Calculated properties

SnSi4C (space group Imm2), (100) surface, 5.4 Å film / DFT (r2SCAN) / electronic DOS in a window of about ±0.2 eV centered on the Fermi energy: 0.328 states/eV per atom
Zn4AuCa5 (space group P4/mmm, tetragonal) / r²SCAN+D3(BJ)-ATM / electronic DOS in a window of about ±0.2 eV centered on the Fermi energy: 0.645 states/eV per atom
platinum monoboride, (11-20)-oriented slab, ~9 Å thick, outermost Pt replaced by Ag / vdW-DF2 / electronic DOS in a window of about ±0.2 eV centered on the Fermi energy: 0.199 states/eV per atom
InAuNi2Sb (space group P3m1, trigonal), (11-20) slab, 8.5 Å slab / r²SCAN-L / electronic DOS in a window of about ±0.2 eV centered on the Fermi energy: 0.552 states/eV per atom
AlY2 (space group Pnma, orthorhombic), (010) slab, 5.1 Å slab / DFT (r2SCAN) / electronic DOS in a window of about ±0.2 eV centered on the Fermi energy: 1.730 states/eV per atom
ScIrCoSn (space group F-43m), (110) surface, 8.9 Å film / mTASK / electronic DOS in a window of about ±0.2 eV centered on the Fermi energy: 0.323 states/eV per atom / spin polarization near the Fermi level: 4.73 % / highest spin magnetic moment among all atomic sites: 1.768 Bohr magnetons
AgAu2SrGe, (010)-oriented slab, approximately 9 Å in thickness, {100}-oriented in the parent tetragonal frame, lead in place of the outermost germanium / DFT-PBEsol / electronic DOS in a window of about ±0.2 eV centered on the Fermi energy: 0.527 states/eV per atom
BiSn2Sr2 (space group Cmmm, orthorhombic), (110) slab, 13.1 Å slab / DFT-PBEsol / electronic DOS in a window of about ±0.2 eV centered on the Fermi energy: 0.463 states/eV per atom
TaHfC2 (space group P4/nmm, tetragonal), (100) slab, 9.6 Å slab / HSE03 / electronic DOS in a window of about ±0.2 eV centered on the Fermi energy: 0.316 states/eV per atom
TaFePt2 (space group I4/mmm), (100) surface, 7.7 Å film / DFT (r2SCAN) / electronic DOS in a window of about ±0.2 eV centered on the Fermi energy: 0.852 states/eV per atom / spin polarization near the Fermi level: -18.68 % / highest spin magnetic moment among all atomic sites: 3.238 Bohr magnetons
Al2Cu2Ni, (010)-oriented slab, approximately 7 Å in thickness, {001}-oriented in the parent tetragonal frame, gallium in place of the outermost aluminum / DFT (r2SCAN) / electronic DOS in a window of about ±0.2 eV centered on the Fermi energy: 0.363 states/eV per atom
TaCrC2 (space group P4/mmm, tetragonal), (110) slab, 4.3 Å slab / hybrid DFT (HSE06) / electronic DOS in a window of about ±0.2 eV centered on the Fermi energy: 0.189 states/eV per atom
rutile molybdenum dioxide, (110) slab, 9.8 Å slab / DFT (r2SCAN) / electronic DOS in a window of about ±0.2 eV centered on the Fermi energy: 0.305 states/eV per atom / spin polarization near the Fermi level: 97.43 % / highest spin magnetic moment among all atomic sites: 1.504 Bohr magnetons
MoWC (space group P-3m1, trigonal), (10-10) slab, 7.9 Å slab / r²SCAN+SOC / electronic DOS in a window of about ±0.2 eV centered on the Fermi energy: 0.617 states/eV per atom
B2 AuTm, (110) slab, 7.5 Å slab / DFT (r2SCAN) (remark: doubtful: the cells may be in different spin or electronic states, so their differences needn't come from the stated change) / electronic DOS in a window of about ±0.2 eV centered on the Fermi energy: 1.882 states/eV per atom / spin polarization near the Fermi level: -63.12 % / highest spin magnetic moment among all atomic sites: 1.515 Bohr magnetons
TaSn (space group P213), (001) surface, 13.5 Å film / DFT-PBEsol / electronic DOS in a window of about ±0.2 eV centered on the Fermi energy: 0.497 states/eV per atom
WRaF6 (space group R-3m, rhombohedral) / r²SCAN+SOC (remark: doubtful: it relaxed to a cell whose proportions differ from the given one's by over 8%) / electronic DOS in a window of about ±0.2 eV centered on the Fermi energy: 1.386 states/eV per atom
AuPtMg2Ba (space group I4mm, tetragonal) / HSEsol / electronic DOS in a window of about ±0.2 eV centered on the Fermi energy: 0.362 states/eV per atom
Pt3Rh (space group R-3m, rhombohedral), (11-20) slab, 5.5 Å slab / vdW-DF-cx / electronic DOS in a window of about ±0.2 eV centered on the Fermi energy: 1.907 states/eV per atom
SrRhAs (space group P213), (001) surface, 9.7 Å film / mBEEF / electronic DOS in a window of about ±0.2 eV centered on the Fermi energy: 0.472 states/eV per atom
Hf2Nb3C2N3 (space group C2/m) / r²SCAN-L / electronic DOS in a window of about ±0.2 eV centered on the Fermi energy: 0.357 states/eV per atom
Cu8Au2Si (space group C2/m, monoclinic), (100) slab, 12.7 Å slab / DFT (LDA) / electronic DOS in a window of about ±0.2 eV centered on the Fermi energy: 0.278 states/eV per atom
InCu2LaGe (space group P4/nmm, tetragonal), (100) slab, 6.4 Å slab / DFT-PBEsol / electronic DOS in a window of about ±0.2 eV centered on the Fermi energy: 0.628 states/eV per atom
Al4Ni2RhIr (space group R-3m, rhombohedral), (11-20) slab, 6.2 Å slab / r²SCAN+rVV10 / electronic DOS in a window of about ±0.2 eV centered on the Fermi energy: 0.436 states/eV per atom
Rh2Ti2La (space group I4/mmm, tetragonal), (100) slab, 8.5 Å slab / TM / electronic DOS in a window of about ±0.2 eV centered on the Fermi energy: 1.348 states/eV per atom
CuMo (space group P4/mmm, tetragonal) / DFT (LDA) / electronic DOS in a window of about ±0.2 eV centered on the Fermi energy: 0.664 states/eV per atom / mean magnitude of the group velocity on the Fermi surface: 5.875 10⁵ m/s
Mo4W2Nb (space group I4mm, tetragonal), (100) slab, 7.9 Å slab / hybrid DFT (HSE06) / electronic DOS in a window of about ±0.2 eV centered on the Fermi energy: 0.842 states/eV per atom
Cr3W2V (space group P4/mmm, tetragonal) / DFT (r2SCAN) / electronic DOS in a window of about ±0.2 eV centered on the Fermi energy: 0.564 states/eV per atom
Cu4PdPt4 (space group I4/mmm, tetragonal), (110) slab, 11.3 Å slab / hybrid DFT (HSE06) / electronic DOS in a window of about ±0.2 eV centered on the Fermi energy: 0.410 states/eV per atom
YAuBi2 (space group P4/nmm) / hybrid DFT (HSE06) / electronic DOS in a window of about ±0.2 eV centered on the Fermi energy: 0.332 states/eV per atom
RhCuSe4 (space group P2/m), (100) surface, 19.2 Å film / r²SCAN+SOC / electronic DOS in a window of about ±0.2 eV centered on the Fermi energy: 0.441 states/eV per atom
InAg2Mg (space group Fm-3m, cubic), (110) slab, 9.4 Å slab / DFT (r2SCAN) / electronic DOS in a window of about ±0.2 eV centered on the Fermi energy: 0.271 states/eV per atom